Calculated properties

With r2SCAN+rVV10, we obtain for a parallel bilayer of PtSe2 sliding from AbC AbC to AbC BcA stacking (sites lettered from the bottom, anions in capitals) a lattice const. (fixed to the 1L value) of 3.687 Å.
Calculations on an O atom (bonded to 3 In; 3.95 Å from the defect) at interstitial H (charge -1; as a hydroxyl; nearest metals Ga at 2.5 Å, Zn at 2.5 Å, Ga at 2.9 Å, Zn at 2.9 Å and Zn at 3.2 Å) in InGaZnO4 in a low-density amorphous state at 4.75 g/cm³ with r2SCAN (remark: such values missed their lab check; a learned potential made the glass; metals trap two of the electrons, and in HSE06 such forms are almost never as stable as charge +1; includes a lasting rearrangement of the glass) yield a ¹⁷O NMR quadrupolar coupling parameter C_Q of -5.01 MHz and an electric field gradient asymmetry parameter of 0.81.
With r2SCAN+rVV10, we obtain for a Si atom (bonded to 2 N and 2 C) of intact adsorbed SiMe2(NMe2)2 on clean RuAl(110) surface (adsorbate coverage of 1.00 per nm²) a Si–N bond length of 1.81 Å, a shortest Si–C bond length of 1.87 Å, a maximum bond distance r_max(Si–C) of 1.88 Å and a z coordinate relative to the highest non-hydrogen atom of the slab without adsorbate of 3.2 Å.
With r2SCAN, we obtain for a Ga atom (neighbours O at 1.82, 1.92, 1.94 and 1.95 Å; H at 1.77 Å; nearest metal Ga at 3.10 Å; 1.77 Å from the defect) at interstitial H (charge 0; as H on metal; nearest metals Ga at 1.8 Å, Ga at 2.3 Å, Ga at 2.7 Å, Ga at 3.0 Å and Ga at 3.0 Å) in Ga2O3 in the amorphous state (remark: a learned potential made the glass; this form is never the stable one in HSE06) a s-like net spin within the atom's PAW radius of -0.005 electrons, an atomic p spin population (PAW sphere) of 0.003 electrons and a d-orbital spin population in the atom's PAW sphere of 0.019 electrons.
Calculations on the gas-phase abstraction WH2Cp2 + Cl → WHCp2 + HCl with PW6B95-D3(BJ)//ωB97X-D3(BJ) (remark: the same calculation in ωB97M-V missed its lab check on transition metals' reaction enthalpies; strong spin-orbit coupling is left out) yield a ΔrH(298 K) of -123.5 kJ/mol.
Calculations on the etch step (*O)2SiF2 + CF2(g) → (*O)SiF2-CF2-*O (CF2 inserting into the Si-O back bond; once the site has reacted with 1 HF) on F-terminated α-cristobalite SiO2(101) (4.9 F nm⁻²) (cell area 1.63 nm²) with HSE06-D3(BJ)//r2SCAN+rVV10 yield a calculated energy gap Eg of the thin slab with its surface states prior to the reaction of 8.18 eV, a highest occupied orbital energy of the initial slab on the absolute vacuum scale of -10.2 eV, an energy of the lowest unoccupied state of the initial slab, referenced to vacuum of -2.02 eV, a calculated band gap of the thin slab at the transition state, including surface states of 7.58 eV and a calculated thin-slab band gap including surface states with the products adsorbed of 7.96 eV.
Calculations on a Si atom (in C6H15NSi; bonded to H and N, and to N and 3 Ta of the surface) of reacted SiH3(NiPr2) (split into C6H16NSi (on N and Ta) and H (on Ta)) on TaN(100) (cubic, clean, distorted) (adsorbate coverage of 0.65 per nm²) with PBEsol ΔSCF on r2SCAN+rVV10 geometries (remark: its lab check passed, but had no case like this; the thin slab distorts; the surface is metastable, as it has a lower form; the slab is probably too thin, so it may be 0.4 eV off; other products may be lower) yield a Si 2p3/2 core-level binding energy relative to EF (calibrated against one experimental peak) of 100.59 eV.
Calculations on the reaction Mo(NH2)Cp2* → MoCp2(NH)* + H* on Mo/N-terminated β-Mo2N(001) with optB88-vdW//rev-vdW-DF2 (remark: the same calculation in rev-vdW-DF2 missed its lab check) yield an intrinsic activation energy of the surface step, from the adsorbed reactant of 1.19 eV.
Calculations on F_i in cubic boron arsenide (q = +1, without phonon-carrier scattering) with r2SCAN + T-matrix and Boltzmann transport (remark: this method missed its lab check on dopants that give free carriers; rough, as an atom is too loosely held to be harmonic; its structure depends on the supercell's size) yield a κL at 300 K with 1 × 10¹⁷ defects/cm³ of 1430 W/(m·K), a lattice thermal conductivity (LTC) with 1 × 10^18 defects/cm^3 at T = 300 K of 1250 W/(m·K), a κ_lat(300 K) at a defect concentration of 1×10¹⁹ cm⁻³ of 630 W/(m·K), a lattice thermal conductivity κL (300 K, 1e20 defects/cm³) of 170 W/(m·K) and a phonon heat conductivity for 1 × 10²¹ defects per cubic centimeter at 300 K of 56.8 W/(m·K).
With a mean-field microkinetic model on rev-vdW-DF2 (worse than guessing on published processes), we obtain for Mo deposition on an Mo(110) substrate by thermal ALD with sequential exposures to Mo(C6H6)(CO)3 and then H2O (doses: 10 Pa for 2 s then 100 Pa for 10 s, with 5 s purges) (remark: this model missed its lab check; the model has no sink for the precursor's carbon, so any that stays limits growth; saturation is unsure, as dense layers rebuild the surface; self-limited growth, with solid MoC favoured; the precursor alone deposits more if its residues can form a compound) a net Mo loading per cycle at T = 400 °C of 20 atoms/nm².
Calculations on Ni migration by the vacancy mechanism in wurtzite ZnO (P63mc) (path: the lowest for long-range travel within one plane, on Zn's site, paired with a vacancy of Zn, charge -2) with HSE06 (remark: a rival form or path lies close; the supercell may bias an open shell's anisotropy; not checked against measurements) yield a minimum eigenvalue of ΔPij = Pij(saddle) − ⟨Pij(ground state)⟩, averaged over orientations, P being the elastic dipole tensor (positive for expansion) of -10.3 eV, a middle principal value of the elastic dipole difference between the transition state and the orientational average of the ground state, positive for expansion of -4.4 eV and a largest eigenvalue of ΔPij = Pij(saddle) − ⟨Pij(ground state)⟩ averaged over orientations (positive for lattice expansion) of -1.0 eV.
Calculations on the reaction Mo(CO)6 → Mo(CO)5* + CO on native oxide of Co metal (wurtzite CoO(0001) model, 5.7 bridging OH groups per nm²) (surface cell area 1.40 nm²) with rev-vdW-DF2//r2SCAN+rVV10 (remark: not checked against measurements; this method nearly closes the oxide's gap) yield a reaction energy from the separated reactants to the adsorbed products of -0.08 eV, a ΔE, separated reactants → separated products of 0.47 eV and an energy of desorption of the volatile product of 0.55 eV.
With HSE06-D3(BJ)//r2SCAN+rVV10 with a CCSD(T) cluster correction, we obtain for the reaction Cl* + H* → HCl(g) (recombinative desorption) at neighbouring atoms of two dimers in one row (Si-Cl and Si-H) on otherwise H-covered Si(001)-2×1, with one C atom as the first atom's partner in its dimer (2.36 nm² cell) (remark: not checked against measurements; a state with two lone dangling bonds may have a lower, spin-polarized form) a ΔEr to the adsorbed product state, prior to desorption of 3.23 eV.
With harmonic transition-state theory on RPBE//rev-vdW-DF2, we obtain for the reaction CO* → C* + O* on Ni/Si-terminated NiSi(111) precovered with 13.0 Si per nm² (supercell area of 1.16 nm²) (remark: the surface itself rearranges; the reactant is unbound in this method, so this means little) a log10 k_fwd (s⁻¹) at 200 °C of 2.6, a log10 k_fwd (s⁻¹) at 300 °C of 4.3 and a log10 k_fwd (s⁻¹) at 400 °C of 5.4.
With r2SCAN + transition-state theory, we obtain for amorphous indium zinc oxide (In:Zn = 1:1 in atomic ratio) with interstitial hydrogen (number of atoms: 162, sample index: 6) (remark: a learned potential made the glass; not checked against measurements) a proton diffusivity relative to that of the deuteron at 100 °C of 2.8, a proton diffusivity relative to that of the deuteron at 200 °C of 2.4, a proton diffusivity relative to that of the deuteron at 300 °C of 2.1 and a proton diffusivity relative to that of the deuteron at 400 °C of 1.9.
Calculations on the Σ75 (7-51)[11-2] symmetric tilt grain boundary in diamond-cubic Ge with r2SCAN yield a nearest-neighbor Ge-Ge distance of 2.41 Å.
With rev-vdW-DF2, we obtain for the reaction Pt(acac)2* → Pt(CH3C(O)CHC(CH2)O)(acac)* + H* on Si-terminated PtSi(011) (axes b < a < c) (acac: acetylacetonate) (remark: this method missed its lab check) an intrinsic activation energy of the surface step, from the adsorbed reactant of 0.94 eV and an ETS − E(gas-phase reactant) of -1.17 eV.
Calculations on the second transition state in the aqueous cleavage of the Si-N bond of Si(OH)F2-NHSiH3 (a cluster model of silicon nitride) by HF with H3O⁺ (3 further explicit waters, etchant at 1 mol/L, its parts already together, associative path; at this point: 2 H transfers) with ωB97M-V/SMD//B3LYP-D4 yield a Si-N WBO (bond to leaving group) of 0.64, an IAO atomic charge at the Si centre of 2.01 e and a leaving N atom charge (IAO) of -1.09 e.
Calculations on Ti(CH3CH(CH3)O)4 adsorbed on the Al-terminated Al3Ti(110) surface with detailed balance with unit sticking on optB88-vdW//rev-vdW-DF2 (remark: the same calculation in rev-vdW-DF2 missed its lab check on binding energies) yield a log10 of the rate constant for desorption in s⁻¹ at 200 °C of -12.9, a log10 of the rate constant for desorption in s⁻¹ at 300 °C of -6.6 and a log10 of the rate constant for desorption in s⁻¹ at 400 °C of -2.2.
With PBEsol, we obtain for TiO2 in the rutile structure with La on 2 of the Ti sites and 1 O site left vacant in 8 formula units (coherent epitaxial (101) film on MoO2, most stable of the arrangements tested, P1 structure, in the ideal rutile frame) (remark: not checked against measurements; the rutile cell is probably only metastable; the rutile cell is partly reconstructed; for one orientation of the dopants) a cell parameter a of 4.963 Å, a unit cell parameter b of 4.888 Å, a unit-cell edge length c of 3.150 Å, a Vf.u. of 36.80 Å^3 and a largest deviation of α, β or γ from 90° of 13.3 °.
With vdW-DF2, we obtain for HCl/Nb(110), clean surface (non-dissociative adsorption, θ = 0.81 nm⁻²) (remark: the same calculation in r2SCAN+rVV10 missed its lab check; at best metastable, as a reacted form is lower in r2SCAN+rVV10) an Ead (negative values indicate attraction to the surface) of -0.17 eV.
Calculations on a Hf atom (bonded to 6 O at 1.90 to 2.28 Å; 2.0 Å from the defect's centre; 0.4 Å into the amorphous HfO2 from the interface) at an O vacancy (charge +2; 0.5 Å into the amorphous Al2O3 from the interface) in a stack of amorphous HfO2 on amorphous Al2O3 with r2SCAN ΔSCF on HSE06 geometries (remark: atoms' shifts narrowly missed their lab check; one small model of the interface; includes a wider rearrangement of the stack; the frozen core made Hf's shifts 21% too large in test molecules) yield a Hf 4f core-level shift (CLS) referenced to the same atom in the defect-free cell of 0.01 eV.
Calculations on the gas-phase dissociative ionization e⁻ + Ir(Me-amd) → Ir + Me-amd⁺ (rearranged) + 2 e⁻ (Me-amd: N,N'-dimethylacetamidinato) with ωB97M-V//ωB97X-D3(BJ) (remark: not checked against measurements; includes a large, rough spin-orbit shift) yield a 0 K thermochemical threshold energy of 11.10 eV.
With r2SCAN+rVV10, we obtain for an isolated slab with 8 metal-atom layers built from bulk ferroelectric Pca21 ZrO2 in the (100) orientation (c-axis polarization, 2 H2O added to each side of the slab, in-plane cell area 26 Å²) (remark: not checked against measurements) a distance between cation planes 1 and 2, counting inward from the surface (average of top and bottom faces) of 2.659 Å, a distance between cation planes 2 and 3, counting inward from the surface (average of top and bottom faces) of 2.639 Å, a distance between cation planes 3 and 4, counting inward from the surface (average of top and bottom faces) of 2.638 Å and a distance between cation planes 4 and 5, counting inward from the surface (average of top and bottom faces) of 2.638 Å.
Calculations on the gas-phase dissociative electron attachment e⁻ + SiBr(NMe2)2 → SiBr(NMe2) + NMe2⁻ with ωB97M-V//ωB97X-D3(BJ) (remark: not checked against measurements) yield a 0 K thermochemical threshold energy of 1.36 eV.
Calculations on Cu_Co in B20 cobalt monosilicide (No. 198) with RPBE (remark: not checked against measurements) yield a V_rel of 2.8 Å^3, a rate of change of formation energy with (001) in-plane biaxial tensile strain of -45 meV/% and a formation energy change per unit tensile strain under [100] uniaxial stress of -16 meV/%.
Calculations on the solute element Al at the (0001)-oriented free surface of Ru (ruthenium) (No. 194) (Al adsorbed at a terrace fcc site, unreconstructed stepped (01-19) surface with the A step (close-packed, square microfacet), 10.5 Å mean terrace width, A/B steps alternating, 1 Al every 8.1 Å along the step direction) with PBEsol (remark: not checked against measurements; on a coarse k-mesh) yield a site energy referenced to the most favourable on-terrace adatom site of 0.15 eV.
Calculations on SiH3(NMe2) adsorbed on Si0.5Ge0.5(100), with OH on each dimer's Si and H on its Ge, on alternate sides of the row (non-dissociative adsorption, θ = 0.82 nm⁻²) with r2SCAN+rVV10 (remark: one random arrangement of the alloy) yield a closest H···N hydrogen-bonding contact, surface O-H as donor of 1.66 Å, a largest-magnitude change in Si-N bond length on adsorption (signed) of 0.046 Å, a largest-magnitude change in Si-H bond length on adsorption (signed) of -0.020 Å and a largest-magnitude change in C-N bond length on adsorption (signed) of 0.015 Å.
With a collision-limit estimate on ωB97M(2)//PBE0-D3(BJ), we obtain for the gas-phase reaction GaMe2(OSiH3) → GaMe2 + OSiH3 (remark: not checked against measurements) a log10 of the upper limit to the high-pressure-limit rate constant (s⁻¹) at 200 °C of -35.3, a log10 of the upper limit to the high-pressure-limit rate constant (s⁻¹) at 300 °C of -25.9 and a log10 of the upper limit to the high-pressure-limit rate constant (s⁻¹) at 400 °C of -19.3.
Calculations on a brookite cell of 8 TiO2 units with tin on 5 of its titanium sites (single quasirandom atomic arrangement, relaxed to σij = 0) with PBEsol (remark: the same calculation in r2SCAN+rVV10 missed its lab check; these methods wrongly put other TiO2 phases below rutile; the brookite cell's phonons weren't tested) yield an energy with the rutile phase taken as zero of 79.8 meV per formula unit.
With optB88-vdW//rev-vdW-DF2, we obtain for Ir(C2H4)Cl2(a) → IrCl2(a) + C2H4(a) on the iridium (111) surface (remark: this method puts whole depositions too far uphill; a bond is so stretched that an adsorbate may be little more than its pieces) a reaction energy with each species adsorbed separately of -0.19 eV.
Calculations on diffusion of the pair of substitutional Cl and a vacancy on Ni sites along the Σ3 (111)[1-10] symmetric tilt grain boundary in CsCl-type NiAl with RPBE (remark: not checked against measurements; a lower path may exist) yield a [1-10] migration barrier of 2.43 eV, a [11-2] migration barrier of 2.43 eV, a migration barrier along the easiest direction, referenced to bulk of -0.15 eV and a migration barrier in the easiest direction minus the bulk's, plus the segregation energy of -2.27 eV.